Relaxed structures from a DFT study of Cl on N's site in YAl3N4 (Cm)

They can include metastable forms and reference structures, such as a clean host or a free molecule. Learned potentials proposed many of the starting structures, and made any amorphous part.

A periodic cell (Al27ClN35Y9, charge -3, atomic moments summing to 0.4 μB), relaxed in r2SCAN with forces of up to 0.14 eV/Å left:
72
Lattice="0 -9.8123 0 9.1326 0 5.0285 -8.6343 -4.9061 5.0669" pbc="T T T"
Y -0.046 -3.223 0.042
Y -0.05 -6.616 0.056
Y -0.092 -9.817 0.178
N 0.169 -4.916 1.286
N 0.048 -8.177 1.535
N 0.066 -1.657 1.506
Al 1.862 -4.914 2.062
Al -3.538 -9.819 2.152
Al 1.833 -8.17 2.206
Al 1.846 -1.665 2.192
Al -1.609 -8.082 2.528
Al -1.254 -4.907 2.479
Al -1.609 -1.726 2.479
N 4.714 -8.19 3.228
N 4.722 -1.629 3.238
N 4.697 -4.913 3.426
N -1.102 -3.335 3.437
N -1.088 -6.458 3.46
N -4.888 -9.82 3.794
N 1.329 -4.911 3.927
Cl -0.561 -9.879 3.955
N -4.691 -6.496 4.015
N -4.674 -3.326 4.01
N 1.567 -8.061 4.085
N 1.594 -1.781 4.069
Al 6.312 -8.181 4.248
Al 6.317 -1.656 4.258
Al 6.315 -4.917 4.44
Al -5.562 -11.503 4.476
Al -5.563 -8.136 4.478
Al 0.494 -6.553 4.488
Al -5.602 -4.91 4.527
Al 0.494 -3.265 4.472
Y -2.929 -9.806 4.842
Y -2.658 -13.023 4.976
Y -2.671 -6.609 4.964
Y 3.195 -4.918 5.044
Al 1.203 -9.814 5.129
Y 3.557 -8.131 5.133
Y 3.558 -1.704 5.136
N 2.796 -9.824 6.132
N 5.785 -8.097 6.116
N 5.795 -1.774 6.141
N -2.554 -11.375 6.344
N -2.551 -8.249 6.347
N -2.558 -4.911 6.3
N -5.835 -11.443 6.498
N -5.826 -8.201 6.497
N 0.099 -6.554 6.509
N 3.304 -6.485 6.474
N -5.913 -4.911 6.529
N 6.048 -4.925 6.528
N 3.294 -3.354 6.474
N 0.089 -3.268 6.5
N 0.17 -9.816 6.813
Al -0.875 -11.391 7.127
Al -0.873 -8.24 7.127
Al -0.877 -4.914 7.078
Al 5.03 -6.539 7.165
Al 5.018 -3.326 7.157
Al -4.046 -11.436 7.426
Al -4.039 -8.198 7.433
Al -4.079 -4.911 7.362
Al 1.807 -6.523 7.539
Al 1.797 -3.302 7.534
Al 1.925 -9.821 7.718
N 1.951 -11.531 8.571
N 1.956 -8.111 8.567
N 1.874 -4.91 8.58
N -1.406 -4.918 8.937
N -1.432 -11.445 8.976
N -1.432 -8.2 8.976

A periodic cell (Al27ClN35Y9, charge -1, atomic moments summing to 0.5 μB), relaxed in r2SCAN with forces of up to 0.20 eV/Å left:
72
Lattice="0 -9.8123 0 9.1326 0 5.0285 -8.6343 -4.9061 5.0669" pbc="T T T"
Y -0.033 -6.605 0.027
Y -0.033 -3.238 0.022
Y -0.017 -9.825 0.1
N 0.135 -4.92 1.286
N 0.055 -8.199 1.48
N 0.057 -1.643 1.474
Al 1.83 -4.916 2.05
Al -3.648 -9.819 2.217
Al 1.837 -8.174 2.182
Al 1.84 -1.663 2.178
Al -1.578 -8.089 2.411
Al -1.577 -1.747 2.407
Al -1.299 -4.917 2.459
N 4.736 -8.191 3.276
N 4.741 -1.633 3.275
N -1.188 -6.523 3.423
N 4.68 -4.914 3.432
N -1.187 -3.311 3.42
N -4.816 -9.819 3.844
Cl -0.552 -9.842 3.891
N 1.233 -4.917 3.905
N -4.641 -6.524 3.982
N -4.641 -3.3 3.983
N 1.554 -8.063 4.069
N 1.564 -1.777 4.064
Al 6.331 -8.172 4.3
Al 6.332 -1.654 4.3
Al 6.3 -4.914 4.447
Al -5.557 -11.491 4.481
Al -5.557 -8.148 4.481
Al 0.444 -6.575 4.462
Al -5.563 -4.912 4.502
Al 0.446 -3.256 4.46
Y -2.844 -9.816 4.928
Y -2.68 -6.574 5.027
Y 3.121 -4.912 4.999
Y -2.678 -3.246 5.024
Al 1.195 -9.817 5.115
Y 3.526 -8.117 5.124
Y 3.527 -1.711 5.122
N 2.813 -9.822 6.136
N 5.836 -8.077 6.25
N -2.558 -4.909 6.343
N 5.839 -1.75 6.251
N -2.571 -11.392 6.354
N -2.572 -8.243 6.353
N 3.296 -6.464 6.438
N 3.298 -3.362 6.44
N -5.843 -11.449 6.497
N -5.841 -8.195 6.497
N 0.075 -6.558 6.504
N -5.89 -4.916 6.516
N 6.033 -4.913 6.513
N 0.075 -3.266 6.501
N 0.144 -9.817 6.781
Al -0.879 -11.405 7.139
Al -0.879 -8.23 7.139
Al 4.999 -6.465 7.135
Al -0.866 -4.911 7.104
Al 5 -3.36 7.136
Al -4.082 -4.912 7.408
Al -4.063 -11.44 7.451
Al -4.062 -8.2 7.452
Al 1.813 -6.532 7.512
Al 1.813 -3.292 7.512
Al 1.885 -9.819 7.689
N 1.972 -11.515 8.548
N 1.974 -8.122 8.546
N 1.929 -4.912 8.539
N -1.436 -11.442 8.988
N -1.438 -8.195 8.988
N -1.395 -4.912 8.978

A periodic cell (Al27ClN35Y9, charge +1, atomic moments summing to 0.5 μB), relaxed in r2SCAN with forces of up to 0.40 eV/Å left:
72
Lattice="0 -9.8123 0 9.1326 0 5.0285 -8.6343 -4.9061 5.0669" pbc="T T T"
Y 0.006 -6.599 0.018
Y -0.016 -9.822 0.069
N 0.144 -4.918 1.301
N 0.133 -1.733 1.335
N 0.016 -8.19 1.475
Al 1.79 -8.188 2.149
Al 1.838 -4.912 2.078
Al 1.852 -1.661 2.114
Al -1.442 -2.024 2.202
Al -1.581 -7.92 2.42
Al -1.305 -4.908 2.444
N 4.727 -8.167 3.341
N 4.71 -4.901 3.427
N -1.201 -3.327 3.447
N 4.735 -1.616 3.383
Cl -1.008 -10.042 3.467
N -1.161 -6.442 3.461
N -4.747 -9.823 3.942
N 1.285 -4.899 3.944
N -4.638 -13.085 4.011
N -4.666 -6.495 3.981
N 1.401 -1.662 4.031
N 1.356 -8.183 4.058
Al 6.328 -8.159 4.365
Al 6.345 -1.618 4.372
Al -5.558 -11.477 4.504
Al -5.531 -8.132 4.477
Al 0.422 -6.532 4.506
Al -5.56 -4.888 4.514
Al 6.323 -4.899 4.456
Al 0.421 -3.274 4.491
Al 0.814 -9.827 4.822
Y -2.702 -6.567 5.007
Y 3.194 -4.882 5.018
Y -2.686 -13.07 5.074
Y -2.874 -9.715 5.072
Y 3.363 -8.104 5.052
Y 3.361 -1.685 5.07
N 3.305 -9.801 6.333
N -2.559 -11.388 6.374
N -2.557 -8.166 6.433
N 5.911 -8.117 6.377
N 3.321 -6.472 6.395
N -2.573 -4.914 6.382
N 3.329 -3.303 6.432
N -5.859 -11.463 6.534
N -5.813 -8.184 6.523
N 0.1 -6.53 6.52
N -5.891 -4.907 6.54
N 6.03 -4.889 6.515
N 0.08 -3.258 6.501
N 5.97 -1.652 6.479
N 0.158 -9.802 6.608
Al -0.868 -11.421 7.142
Al 5.012 -9.765 7.132
Al -0.855 -8.161 7.147
Al 4.999 -6.472 7.148
Al -0.873 -4.903 7.125
Al 5.004 -3.318 7.179
Al -4.055 -11.433 7.481
Al -4.047 -8.165 7.511
Al 1.852 -6.503 7.497
Al -4.072 -4.899 7.463
Al 1.831 -3.273 7.506
Al 1.935 -9.814 7.561
N 2.041 -8.143 8.447
N 1.984 -11.462 8.499
N 1.946 -4.884 8.524
N -1.411 -11.428 9.003
N -1.415 -8.164 9.023
N -1.403 -4.891 9
Y 0.555 -8.227 10.006

A periodic cell (Al54ClN71Y18, charge +2), relaxed in r2SCAN with forces of up to 0.14 eV/Å left:
144
Lattice="-6.4205 -3.2708 -10.0826 -5.9223 -11.4476 0.0128 -11.8446 6.5415 0.0256" pbc="T T T"
Y -12.365 -8.173 -10.064
Y -12.335 -4.906 -10.059
Y -12.342 -1.62 -10.058
Y -18.317 -9.802 -10.045
Y -24.142 -8.179 -10.035
Y -18.294 -6.552 -10.029
Y -18.263 -3.292 -10.03
N -12.234 -13.05 -8.734
N -12.159 -9.818 -8.721
N -17.944 -8.187 -8.729
N -12.173 -6.548 -8.724
N -18.086 -4.927 -8.682
N -12.187 -3.259 -8.724
N -18.101 -1.635 -8.699
N -12.177 0.024 -8.708
N -18.166 1.597 -8.718
N -15.374 -9.84 -8.595
Cl -21.361 -8.182 -8.609
N -9.502 -8.161 -8.608
N -15.381 -6.529 -8.59
N -9.531 -4.903 -8.611
N -15.433 -3.282 -8.585
N -9.53 -1.635 -8.607
N -15.439 -0.034 -8.554
N -21.355 -4.875 -8.546
Al -16.234 -8.186 -8.051
Al -10.468 -9.752 -7.975
Al -10.479 -6.538 -7.986
Al -16.372 -4.917 -7.952
Al -10.489 -3.268 -7.98
Al -16.403 -1.693 -7.955
Al -10.465 0.002 -7.973
Al -10.689 -12.732 -7.854
Al -16.62 1.283 -7.84
Al -13.632 -9.829 -7.6
Al -13.636 -6.532 -7.605
Al -19.558 -4.905 -7.564
Al -7.801 -4.911 -7.618
Al -13.66 -3.268 -7.612
Al -19.589 -1.632 -7.587
Al -7.793 -1.634 -7.622
Al -13.631 -0.005 -7.574
Al -18.788 -8.184 -7.145
N -13.53 -11.453 -6.614
N -13.573 -8.181 -6.619
N -7.642 -6.544 -6.619
N -13.53 -4.899 -6.637
N -19.459 -3.269 -6.606
N -7.629 -3.27 -6.645
N -13.527 -1.641 -6.612
N -19.367 -6.512 -6.544
N -13.444 1.598 -6.543
N -11.051 -9.805 -6.106
N -17.095 -8.182 -6.124
N -11.07 -6.549 -6.124
N -16.918 -4.865 -6.065
N -11.035 -3.282 -6.111
N -16.976 -1.624 -6.083
N -5.152 -1.599 -6.073
N -10.994 -0.037 -6.088
N -17.016 1.596 -6.05
Al -11.948 -8.179 -5.596
Al -11.925 -4.906 -5.615
Al -17.855 -3.252 -5.574
Al -6.043 -3.269 -5.59
Al -11.912 -1.656 -5.593
Al -11.954 -11.411 -5.529
Al -6.062 -6.573 -5.537
Al -17.817 -6.419 -5.459
Al -11.894 1.506 -5.454
Y -15.115 -8.193 -5.052
Y -9.116 -9.819 -5.019
Y -20.945 -6.544 -5.01
Y -9.159 -6.543 -5.021
Y -14.982 -4.886 -5.001
Y -9.116 -3.274 -5.012
Y -15.037 -1.626 -5.016
Y -9.076 -0.018 -4.995
Y -15.043 1.631 -5.033
N -8.994 -11.463 -3.669
N -9.012 -8.176 -3.681
N -14.926 -6.57 -3.692
N -9.008 -4.911 -3.665
N -14.904 -3.252 -3.651
N -8.983 -1.653 -3.65
N -14.912 0.013 -3.658
N -9.004 1.658 -3.682
N -14.921 3.26 -3.684
N -12.235 -8.196 -3.57
N -12.257 -4.909 -3.574
N -18.199 -3.254 -3.559
N -6.323 -3.277 -3.57
N -12.222 -1.62 -3.564
N -6.341 0.01 -3.555
N -18.18 -6.543 -3.525
N -6.337 -6.55 -3.548
N -12.23 1.617 -3.508
Al -13.179 -6.595 -2.999
Al -13.16 -3.223 -2.977
Al -7.297 -11.436 -2.917
Al -7.319 -8.169 -2.94
Al -7.302 -4.908 -2.934
Al -7.279 -1.645 -2.92
Al -13.212 -0.01 -2.905
Al -7.295 1.645 -2.933
Al -13.227 3.257 -2.927
Al -10.477 -8.189 -2.56
Al -16.437 -6.578 -2.603
Al -10.484 -4.907 -2.553
Al -4.553 -3.275 -2.581
Al -16.457 -3.23 -2.624
Al -16.406 0.008 -2.558
Al -4.561 -0.005 -2.577
Al -10.463 -1.633 -2.549
Al -10.461 1.626 -2.543
N -16.339 -4.901 -1.688
N -10.354 -9.825 -1.578
N -10.389 -6.55 -1.565
N -4.444 -4.911 -1.592
N -10.374 -3.267 -1.557
N -16.293 -1.641 -1.58
N -4.43 -1.638 -1.602
N -10.346 0.001 -1.561
N -10.372 3.28 -1.578
N -7.888 -8.182 -1.085
N -13.784 -6.552 -1.142
Al -14.614 -4.896 -1.093
N -7.872 -4.911 -1.072
N -13.761 -3.254 -1.12
N -7.843 -1.633 -1.062
N -1.897 -0.002 -1.06
N -7.859 1.65 -1.065
N -13.807 3.262 -1.08
N -13.776 -0.012 -1.043
Al -8.757 -6.547 -0.565
Al -2.835 -4.915 -0.567
Al -8.734 -3.262 -0.558
Al -14.681 -1.633 -0.573
Al -2.822 -1.633 -0.569
Al -8.759 3.268 -0.582
Al -8.744 -9.823 -0.549
Al -8.729 -0.003 -0.542
Y -5.97 -8.149 -0.019
Y -11.898 3.236 0

A periodic cell (Al54ClN71Y18), relaxed in r2SCAN:
144
Lattice="-6.4205 -3.2708 -10.0826 -5.9223 -11.4476 0.0128 -11.8446 6.5415 0.0256" pbc="T T T"
Y -18.351 -6.566 -10.049
N -12.152 -6.558 -8.752
N -12.171 -3.26 -8.752
N -12.23 -13.079 -8.717
N -12.131 -9.848 -8.744
N -17.942 -8.188 -8.732
N -18.064 -4.923 -8.722
N -18.096 -1.616 -8.74
N -12.149 0.032 -8.739
N -18.177 1.62 -8.709
N -15.35 -9.837 -8.604
N -9.492 -8.171 -8.633
N -15.361 -6.533 -8.594
N -9.524 -4.903 -8.627
N -15.42 -3.272 -8.598
N -9.513 -1.639 -8.619
N -21.336 -4.896 -8.535
N -15.423 -0.017 -8.532
Al -16.233 -8.188 -8.068
Al -10.44 -9.779 -7.983
Al -10.459 -6.545 -8.005
Al -16.359 -4.912 -7.973
Al -10.474 -3.269 -7.998
Al -16.4 -1.669 -7.983
Al -10.442 0.002 -7.991
Al -10.664 -12.793 -7.859
Al -16.609 1.342 -7.855
Cl -21.223 -8.191 -7.686
Al -13.607 -9.84 -7.623
Al -13.613 -6.537 -7.624
Al -19.525 -4.902 -7.583
Al -7.798 -4.898 -7.62
Al -13.643 -3.273 -7.634
Al -19.581 -1.626 -7.616
Al -7.78 -1.643 -7.621
Al -13.592 -0.009 -7.588
Al -18.771 -8.192 -7.13
N -13.521 -8.19 -6.659
N -13.519 -4.904 -6.663
N -13.52 -11.44 -6.619
N -7.668 -6.554 -6.634
N -19.44 -3.261 -6.645
N -7.642 -3.266 -6.619
N -13.483 -1.651 -6.647
N -19.27 -6.465 -6.537
N -13.349 1.539 -6.514
N -11.01 -9.804 -6.108
N -17.054 -8.193 -6.139
N -11.056 -6.551 -6.145
N -16.875 -4.844 -6.087
N -11.024 -3.294 -6.134
N -16.983 -1.613 -6.12
N -10.939 -0.064 -6.101
N -5.181 -1.565 -6.037
N -17.075 1.564 -6.029
Al -11.917 -8.188 -5.609
Al -11.92 -4.913 -5.634
Al -6.046 -3.264 -5.572
Al -17.837 -3.241 -5.608
Al -11.89 -1.664 -5.607
Al -11.938 -11.4 -5.526
Al -6.081 -6.578 -5.549
Al -17.76 -6.412 -5.467
Al -11.841 1.478 -5.444
Y -15.068 -8.237 -5.103
Y -20.912 -6.555 -5.067
Y -15.027 -1.565 -5.087
Y -15.047 1.661 -5.114
Y -9.061 -9.823 -5.018
Y -9.162 -6.544 -5.022
Y -14.958 -4.881 -5
Y -9.13 -3.283 -5.002
Y -9.041 -0.045 -4.988
N -14.905 -6.623 -3.776
N -8.953 -11.485 -3.688
N -9.013 -8.176 -3.682
N -9.011 -4.918 -3.656
N -14.887 -3.173 -3.746
N -14.91 0.056 -3.702
N -8.993 1.637 -3.688
N -14.914 3.254 -3.718
N -12.219 -8.201 -3.591
N -18.172 -6.586 -3.571
N -6.35 -6.547 -3.555
N -12.255 -4.909 -3.614
N -6.324 -3.276 -3.552
N -18.218 -3.225 -3.631
N -8.977 -1.671 -3.631
N -12.204 -1.615 -3.591
N -6.337 0.015 -3.545
N -12.201 1.603 -3.511
Al -7.31 -8.166 -2.954
Al -13.192 -6.588 -3.014
Al -13.181 -3.225 -2.998
Al -13.214 3.245 -2.961
Al -19.074 -4.911 -2.902
Al -7.3 -4.91 -2.93
Al -7.271 -1.647 -2.912
Al -13.217 -0.008 -2.937
Al -7.287 1.652 -2.935
Al -16.411 -6.587 -2.678
Al -16.444 -3.216 -2.719
Al -10.477 -8.192 -2.566
Al -10.496 -4.913 -2.554
Al -4.531 -3.274 -2.603
Al -16.397 0.02 -2.593
Al -4.523 -0.013 -2.602
Al -10.471 -1.641 -2.546
Al -10.449 1.621 -2.549
N -16.389 -4.892 -1.943
N -10.321 -9.838 -1.592
N -10.388 -6.556 -1.558
N -4.435 -4.904 -1.608
N -16.301 -1.632 -1.633
N -4.395 -1.638 -1.617
N -10.332 -0.005 -1.562
N -10.363 3.278 -1.611
N -10.382 -3.277 -1.546
N -13.782 -6.559 -1.206
N -13.767 -3.249 -1.189
N -7.861 -8.181 -1.09
N -7.866 -4.914 -1.069
N -7.831 -1.638 -1.052
N -13.785 -0.022 -1.073
N -1.832 -0.004 -1.078
N -7.853 1.658 -1.067
N -13.783 3.255 -1.102
Al -14.789 -4.899 -0.851
Al -8.698 -9.845 -0.565
Al -8.752 -6.556 -0.565
Al -8.738 -3.268 -0.552
Al -14.682 -1.676 -0.624
Al -2.773 -1.617 -0.593
Al -14.665 1.625 -0.565
Al -8.752 3.313 -0.61
Al -8.718 0.002 -0.543
Y -5.934 -8.194 -0.031
Y -11.942 -6.514 0.013
Y -17.547 -4.909 0.017
Y -5.928 -4.926 0.005
Y -5.882 -1.641 0.002
Y -11.854 -0.013 0.022
Y -5.901 1.655 -0.001
Y -11.871 3.279 -0.021

A periodic cell (Al27ClN35Y9, charge +2), relaxed in HSE06:
72
Lattice="0 -9.8123 0 9.1326 0 5.0285 -8.6343 -4.9061 5.0669" pbc="T T T"
N 0.08 -8.161 1.308
N 0.08 -1.651 1.307
N 0.152 -4.906 1.369
Al 1.852 -4.905 2.111
Al 1.634 -7.86 2.192
Al 1.634 -1.949 2.191
Al -1.363 -8.175 2.482
Al -1.341 -4.908 2.474
Al -1.362 -1.642 2.482
N -1.222 -9.814 3.442
N 4.714 -4.908 3.439
N 4.816 -8.151 3.498
N -1.247 -6.544 3.472
N -1.247 -3.272 3.472
N 4.818 -1.667 3.498
N -4.652 -6.542 3.895
Al -5.512 -4.904 3.933
N -4.652 -3.265 3.895
N -4.634 -9.81 3.958
N 1.245 -8.143 3.983
N 1.266 -4.904 3.979
N 1.244 -1.665 3.983
Al -5.534 -11.438 4.43
Al -5.534 -8.184 4.429
Al 0.368 -9.811 4.479
Al 0.353 -6.52 4.517
Al 6.325 -4.905 4.461
Al 0.353 -3.289 4.517
Al 6.369 -8.064 4.578
Al 6.37 -1.747 4.579
Y 3.223 -8.185 4.998
Y 3.21 -4.908 5.038
Y 3.224 -1.63 4.997
Y -2.762 -13.101 5.066
Y -2.71 -9.813 5.058
Y -2.761 -6.527 5.066
N 3.359 -9.814 6.346
N -2.574 -11.46 6.388
N -2.573 -8.168 6.388
N 3.368 -6.558 6.362
N -2.402 -4.908 6.372
N 3.368 -3.256 6.362
N 0.092 -9.812 6.493
N 6.042 -8.177 6.518
N 0.126 -6.571 6.504
Cl -5.812 -4.904 6.49
N 6.028 -4.906 6.488
N 0.126 -3.24 6.504
N 6.042 -1.635 6.519
N -5.834 -11.432 6.554
N -5.834 -8.19 6.555
Al -0.868 -11.438 7.129
Al 5.053 -9.812 7.117
Al -0.868 -8.186 7.129
Al 5.091 -6.566 7.074
Al -0.702 -4.906 7.073
Al 5.09 -3.245 7.074
Al 1.852 -6.602 7.429
Al 1.851 -3.216 7.429
Al -4.011 -11.451 7.537
Al 1.872 -9.815 7.454
Al -4.011 -8.178 7.537
Al -3.246 -4.908 7.951
N 1.888 -4.909 8.365
N 1.993 -11.437 8.456
N 1.994 -8.193 8.455
N -1.392 -11.414 9.014
N -1.391 -8.208 9.014
N -1.518 -4.905 8.984
Y 0.517 -11.406 10.067
Y 0.518 -8.219 10.067
Y 0.461 -4.905 10.065

A periodic cell (Al27ClN35Y9), relaxed in HSE06:
72
Lattice="0 -9.8123 0 9.1326 0 5.0285 -8.6343 -4.9061 5.0669" pbc="T T T"
N 0.039 -8.167 1.333
N 0.029 -1.647 1.332
N 0.138 -4.905 1.38
Al 1.835 -4.902 2.147
Al 1.627 -7.915 2.179
Al 1.629 -1.882 2.166
Cl 2.989 -9.805 2.342
Al -1.39 -8.177 2.505
Al -1.377 -4.906 2.473
Al -1.393 -1.639 2.508
N -1.254 -9.812 3.476
N 4.945 -8.112 3.539
N -1.297 -6.53 3.482
N 4.731 -4.906 3.473
N -1.303 -3.284 3.485
N 4.946 -1.701 3.539
N -4.68 -9.809 3.942
N -4.668 -6.532 3.876
N -4.681 -3.282 3.878
N 1.178 -8.114 3.995
N 1.237 -4.902 4.001
N 1.176 -1.688 3.987
Al -5.745 -4.916 4.201
Al -5.548 -11.478 4.401
Al -5.548 -8.14 4.402
Al 0.342 -9.81 4.495
Al 0.31 -6.522 4.52
Al 6.35 -4.904 4.491
Al 0.309 -3.281 4.519
Al 6.451 -8.067 4.627
Al 6.453 -1.742 4.63
Y 3.228 -8.209 4.896
Y 3.226 -1.601 4.89
Y -8.569 -11.419 5.05
Y -8.566 -8.205 5.048
Y -8.49 -4.909 5.043
Y -2.812 -13.125 5.091
Y -2.767 -9.813 5.053
Y -2.802 -6.504 5.088
Y 3.194 -4.907 5.061
N 3.35 -9.816 6.292
N 3.376 -6.622 6.295
N 3.372 -3.19 6.288
N -2.582 -11.449 6.386
N -2.581 -8.178 6.387
N -2.333 -4.907 6.398
N 0.097 -13.001 6.471
N 0.084 -9.812 6.494
N 6.042 -8.179 6.544
N 0.094 -6.62 6.471
N 6.01 -4.906 6.477
N -5.839 -11.436 6.603
N -5.839 -8.183 6.602
N 6.04 -1.634 6.55
Al -0.869 -11.43 7.125
Al 5.031 -9.812 7.1
Al -0.869 -8.193 7.126
Al 5.056 -6.561 7.088
Al -0.591 -4.904 7.117
Al 5.05 -3.252 7.089
Al 1.845 -6.622 7.344
Al 1.846 -3.194 7.343
Al 1.875 -9.815 7.421
Al -3.981 -11.443 7.574
Al -3.981 -8.183 7.573
Al -3.147 -4.906 7.994
N 1.762 -4.907 8.082
N 1.986 -11.434 8.42
N 1.988 -8.195 8.416
N -1.341 -11.393 9.031
N -1.34 -8.227 9.031
N -1.441 -4.903 9.016

A periodic cell (Al27ClN35Y9, charge +1, net moment 1 μB), relaxed in HSE06 with forces of up to 0.17 eV/Å left:
72
Lattice="0 -9.8123 0 9.1326 0 5.0285 -8.6343 -4.9061 5.0669" pbc="T T T"
Y 0 -9.8 0
N 0.091 -8.15 1.336
N 0.061 -1.653 1.326
N 0.122 -4.887 1.369
Al 1.836 -4.906 2.095
Al 1.655 -7.798 2.235
Al 1.621 -1.95 2.207
Al -1.355 -8.182 2.502
Al -1.353 -4.9 2.487
Al -1.396 -1.649 2.489
Al 4.53 -6.555 2.553
N 4.768 -4.859 3.44
N -1.264 -9.833 3.459
N 4.884 -8.208 3.514
N -1.257 -6.541 3.476
N -1.295 -3.262 3.501
N 4.844 -1.671 3.502
N -4.633 -9.808 3.929
N -4.657 -6.548 3.886
Al -5.518 -4.911 3.896
N -4.658 -3.276 3.869
N 1.175 -8.186 4.002
N 1.209 -4.88 3.967
N 1.235 -1.671 3.998
Al -5.555 -11.436 4.375
Al -5.534 -8.193 4.396
Al 0.336 -9.832 4.489
Al 0.347 -6.528 4.516
Al 6.349 -4.909 4.473
Al 0.322 -3.284 4.526
Al 6.401 -8.081 4.596
Al 6.392 -1.763 4.585
Y 3.211 -8.156 4.918
Y 3.189 -4.965 4.957
Y 3.235 -1.646 4.991
Y -2.807 -13.104 5.109
Y -8.555 -11.405 5.051
Y -2.743 -9.84 5.088
Y -2.769 -6.524 5.054
N 3.354 -9.81 6.313
N 3.361 -3.295 6.326
N -2.623 -11.472 6.446
N -5.898 -11.401 6.398
N -2.566 -8.162 6.371
N 3.375 -6.572 6.361
N -2.374 -4.928 6.374
N 0.064 -9.829 6.495
N 6.061 -8.185 6.525
N 0.136 -6.585 6.501
Cl -5.827 -4.905 6.483
N 6.037 -4.913 6.491
N 0.108 -3.246 6.505
N 6.027 -1.648 6.505
N -5.842 -8.184 6.568
Al 5.043 -9.804 7.096
Al -0.866 -8.196 7.123
Al 5.091 -6.575 7.058
Al -0.676 -4.922 7.08
Al 5.075 -3.268 7.053
Al -0.898 -11.45 7.159
Al 1.864 -9.821 7.415
Al 1.862 -6.614 7.409
Al 1.847 -3.228 7.391
Al -3.986 -8.165 7.544
Al -3.19 -4.932 7.968
N 1.98 -11.446 8.393
N 1.991 -8.206 8.441
N 1.875 -4.918 8.354
N -1.365 -8.214 9.012
N -1.467 -4.937 8.996
N -1.356 -11.423 9.051
Y 0.533 -8.211 10.066

A periodic cell (Al27ClN35Y9, charge +1, net moment 1 μB), relaxed in HSE06:
72
Lattice="0 -9.8123 0 9.1326 0 5.0285 -8.6343 -4.9061 5.0669" pbc="T T T"
N 0.07 -8.173 1.325
N 0.068 -1.64 1.324
N 0.143 -4.907 1.384
Cl 2.938 -9.81 2.007
Al 1.842 -4.905 2.141
Al 1.624 -7.882 2.214
Al 1.624 -1.926 2.213
Al -1.372 -8.181 2.499
Al -1.365 -4.907 2.48
Al -1.372 -1.634 2.499
N -1.236 -9.813 3.469
N 4.902 -8.129 3.531
N -1.279 -6.538 3.481
N 4.718 -4.907 3.468
N -1.281 -3.276 3.482
N 4.904 -1.685 3.531
N -4.676 -6.524 3.896
N -4.679 -3.281 3.894
N -4.665 -9.808 3.957
N 1.202 -8.124 4.01
Al -5.662 -4.905 4.033
N 1.247 -4.903 4.002
N 1.201 -1.682 4.01
Al -5.546 -11.46 4.421
Al -5.546 -8.158 4.422
Al 0.351 -9.81 4.503
Al 0.322 -6.521 4.529
Al 6.336 -4.904 4.488
Al 0.322 -3.286 4.529
Al 6.424 -8.067 4.615
Al 6.426 -1.742 4.616
Y 3.23 -8.202 4.937
Y 3.231 -1.607 4.935
Y -8.532 -4.907 5.025
Y -2.794 -13.113 5.087
Y -8.589 -11.414 5.053
Y -2.743 -9.813 5.058
Y -8.588 -8.212 5.053
Y -2.79 -6.514 5.086
Y 3.197 -4.907 5.062
N 3.353 -9.813 6.321
N 3.377 -6.607 6.322
N 3.374 -3.205 6.318
N -2.584 -11.452 6.392
N -2.583 -8.175 6.393
N -2.363 -4.908 6.393
N 0.097 -13.019 6.487
N 0.083 -9.811 6.503
N 6.047 -8.18 6.543
N 0.096 -6.603 6.486
N 6.011 -4.905 6.491
N 6.047 -1.63 6.545
N -5.841 -11.437 6.591
N -5.841 -8.184 6.592
Al -0.875 -11.431 7.135
Al 5.04 -9.811 7.115
Al -0.875 -8.192 7.135
Al 5.072 -6.566 7.089
Al -0.642 -4.905 7.103
Al 5.069 -3.243 7.087
Al 1.871 -9.813 7.439
Al 1.839 -6.626 7.363
Al 1.839 -3.188 7.362
Al -3.994 -11.447 7.567
Al -3.994 -8.18 7.567
Al -3.19 -4.907 7.982
N 1.81 -4.906 8.142
N 1.986 -11.436 8.44
N 1.987 -8.191 8.44
N -1.363 -11.399 9.032
N -1.362 -8.221 9.033
N -1.453 -4.903 9.014
